InGaZnO4 in a low-density amorphous state at 5.24 g/cm³, In atom (bonded to 5 O at 2.07 to 2.24 Å), defect-free, quenched sample 7; HSE06 on r2SCAN geometries (remark: such values missed their lab check, which had only other elements; a learned potential made the glass); quadrupole coupling constant C_Q of ¹¹⁵In: 214 MHz